First-principles data

monoclinic Ag<sub>2</sub>CuPO<sub>4</sub> in P2<sub>1</sub>/c / r2SCAN+rVV10 / energy above competing phases 24 meV/atom / states at Fermi level 0.21 per eV per atom
triclinic Ta<sub>3</sub>SiBi<sub>2</sub> in P1 / r2SCAN+rVV10 / energy above competing phases 91 meV/atom / cohesive energy 6.06 eV/atom
TlFeO(CO3) in P21/c, #14 / r2SCAN+U / energy above competing phases 45 meV/atom
hexagonal Zr<sub>3</sub>TaOs<sub>3</sub>Si<sub>2</sub> in P-62m / DFT (r2SCAN) / energy above competing phases 66 meV/atom / states at Fermi level 0.62 per eV per atom
trigonal NiSi<sub>9</sub> in P-3m1 / DFT (r2SCAN) / energy above competing phases 7 meV/atom
triclinic Rb<sub>4</sub>Ti<sub>2</sub>NH<sub>2</sub>OF<sub>15</sub> in P1 / DFT (r2SCAN) / energy above competing phases 20 meV/atom / cohesive energy 4.36 eV/atom
monoclinic MgAlGeN<sub>3</sub> in P2<sub>1</sub> / DFT (r2SCAN) / energy above competing phases 9 meV/atom / cohesive energy 4.95 eV/atom
orthorhombic TlPd<sub>2</sub>TiO<sub>5</sub> in Pmmm / DFT (r2SCAN) / energy above competing phases 104 meV/atom / states at Fermi level 0.21 per eV per atom
monoclinic Li<sub>2</sub>MoTe<sub>3</sub> in Pc / DFT (r2SCAN) / energy above competing phases 44 meV/atom
monoclinic TeO<sub>2</sub> in P2<sub>1</sub>/c / r2SCAN+rVV10 / energy above competing phases 40 meV/atom
Cu5InTe4 in P1 / r2SCAN+rVV10 / energy above competing phases 33 meV/atom / states at Fermi level 0.11 per eV per atom
monoclinic FePtSi<sub>2</sub> in P2<sub>1</sub>/c / DFT (r2SCAN) / energy above competing phases 33 meV/atom / states at Fermi level 0.07 per eV per atom
tetragonal Ca<sub>2</sub>SnS<sub>4</sub> in I-4 / r2SCAN+rVV10 / energy above competing phases 272 meV/atom
Ca2Cu2Te3 in C2/m / DFT (r2SCAN) / energy above competing phases 27 meV/atom / cohesive energy 3.79 eV/atom
monoclinic GaRuO<sub>3</sub> in P2/c / DFT (r2SCAN) / energy above competing phases 116 meV/atom
orthorhombic Pb<sub>2</sub>Ta<sub>2</sub>O<sub>7</sub> in Ima2 / DFT (r2SCAN) (remark: with spin-orbit coupling) / energy above competing phases 33 meV/atom
hexagonal V<sub>9</sub>Os<sub>3</sub>Ir<sub>2</sub>B<sub>22</sub> in P-6m2 / DFT (r2SCAN) / energy above competing phases 38 meV/atom
SrSi9 in R-3m / DFT (r2SCAN) / energy above competing phases 19 meV/atom / states at Fermi level 0.05 per eV per atom
GeSe in P213 / DFT (r2SCAN) / energy above competing phases 69 meV/atom
orthorhombic La<sub>3</sub>Co<sub>4</sub>Ni<sub>11</sub> in Cmmm / DFT (r2SCAN) / energy above competing phases 36 meV/atom / states at Fermi level 0.57 per eV per atom
monoclinic Zr<sub>4</sub>V<sub>3</sub>CrAs<sub>4</sub> in Pm / DFT (r2SCAN) / energy above competing phases 36 meV/atom / states at Fermi level 0.25 per eV per atom
Ca2PtHgAs2 in Pmmn / r2SCAN+rVV10 / energy above competing phases 50 meV/atom / states at Fermi level 0.03 per eV per atom
monoclinic Mg<sub>2</sub>Cr<sub>5</sub>C<sub>3</sub> in P2<sub>1</sub>/m / DFT (r2SCAN) / energy above competing phases 54 meV/atom / cohesive energy 4.32 eV/atom / states at Fermi level 0.46 per eV per atom
hexagonal W<sub>2</sub>Be<sub>2</sub>C<sub>3</sub> in P6<sub>3</sub>/mmc / DFT (r2SCAN) / energy above competing phases 11 meV/atom / states at Fermi level 0.06 per eV per atom